A two-dimensional structure of Mo4 S3 Se5 (space group Cm, no. 8) (1-layer-thick film) was studied in HSE06@PBE (remark: doubtful), where its ionization energy equals 5.48 eV.
Within DFT-r2SCAN, a (112̄0)-oriented surface of Na1 P1 Sn1 (space group P6₃mc, no. 186) (3.8 Å thick film) (remark: doubtful: it includes the strain energy of another functional's geometry) is found to have a γ_surf of 0.56 J m-2.
Sb4Se3TeS2 (space group Cm) was studied in PBE+D3(BJ), where its directional harmonic mean hole mass ⟨1/mh*⟩⁻¹ equals 0.223 m₀ and its mixing energy relative to Sb₄Se₃Te₃ and Sb₄Se₃S₃ in the P1̄ structure equals -13.88 meV/atom.
Within PBE+D3(BJ), a two-dimensional structure of Ga1 In1 Se2 (space group P3̄m1, no. 164) (1-layer-thick film) is found to have an energy of cleavage of 0.30 J m-2.
Within DFT (LDA), a (0001)-oriented surface of 2H-silver (7.2 Å thick film) (remark: doubtful: it includes the strain energy of another functional's geometry) is found to have a γ_surf of 1.17 J m-2. Experimentally, Ag (Fm-3m) has a mean surface energy of 1.14 J/m².
Within LDA (VWN), rock salt titanium nitride (space group Fm3̄m, no. 225) (remark: doubtful: the k-mesh, or the interpolation on it, may be too coarse) is found to have a DOS near EF (about ±0.4 eV) of 0.395 states/eV per atom.
Within DFT-PBEsol, a (001)-oriented surface of griceite (lithium fluoride) (16.0 Å thick film) is found to have an ionization energy of 7.67 eV. Experimentally, LiF (Fm-3m) has an ionisation energy of 12.3 eV (approximate; called work function, vacuum level to valence band top).
A (112̄0)-oriented surface of Al2 As3 In3 P2 (space group R3m, no. 160) (4.1 Å thick film) was studied in DFT-PBEsol, where its E_vac − E_CBM equals 3.72 eV.
Within DFT-PBEsol, a neutral O vacancy (site 3 of 4) in La2ReO5 (space group P4/n) (32-atom cell) is found to have an average outward breathing displacement of the defect's nearest neighbours of 0.192 angstrom and a largest displacement of a host atom of 0.198 angstrom.
Within DFT-PBE, a (110)-oriented surface of Ag1 Pb1 (space group Pm3̄m, no. 221) (10.3 Å thick film) is found to have a workfunction of 4.00 eV.
Al1 As2 Ga1 In2 Sb2 (space group Pmm2, no. 25) was studied in DFT-PBEsol, where its average distance between As and its 4 nearest neighbours equals 2.585 angstrom.
A (0001)-oriented surface of phenacite-type germanium nitride (7.8 Å thick film) was studied in PBE0@PBE, where its E_vac − E_CBM equals 4.67 eV.